{"compound": "ordered AlP0.5Sb0.5(11-20)", "space_group": "P3m1", "system": "12.3 Å thick", "method": "LAK", "E_vac − E_CBM [eV]": 3.70}
{"compound": "BeS3Zn2(11-20)", "space_group": "P3m1", "system": "7.3 Å thick", "method": "LDA", "E_vac − E_VBM [eV]": 6.41}
{"compound": "NiMn", "space_group": "R-3m", "method": "RPBE", "remark": "doubtful: it includes the strain energy of another functional's geometry", "enthalpy of formation [eV per atom]": 0.16}
{"compound": "4H-Ag(0001)", "space_group": "P63/mmc", "system": "7.0 Å thick", "measured": "Ag (phase not stated): work function 4.5 eV (W0 in W = W0 + alpha T, extrapolated to 0 K, thermionic emission)", "method": "GGA-PBE", "work function φ [eV]": 4.59}
{"compound": "NbO8TaY2", "space_group": "C222", "method": "r²SCAN", "remark": "doubtful: it includes the strain energy of another functional's geometry", "ΔE_mix vs. I-4m2 YNbO4 and I-4m2 YTaO4 [meV per atom]": 0.502}
{"compound": "Al2N3Sc", "space_group": "P63mc", "system": "neutral vacant nitrogen site (next to 4 Al), 48-site supercell, all Δμ = 0 relative to the elemental phases", "method": "r²SCAN+rVV10", "remark": "doubtful: it includes the strain energy of another functional's geometry", "formation energy [eV]": 6.11}
{"compound": "ordered CdS0.5Se0.5", "space_group": "R3m", "system": "neutral sulfur self-interstitial, 28-atom supercell", "method": "GGA-PBEsol", "calculated widest DOS gap near the Fermi level E_F [eV]": 0.645, "calculated energy of the lowest unoccupied state relative to the highest occupied state [eV]": 0.645}
{"compound": "Pb3Cd2S3Te2", "space_group": "R3m", "system": "(11-20) surface, 4.2 Å film", "method": "GGA-PBEsol", "specific surface energy [J m-2]": 0.19}